Simulation summary

Calculations on Hg2Be2SSe3 in P3m1 with DFT (r2SCAN) yield a volume of 22.1 Å³/atom.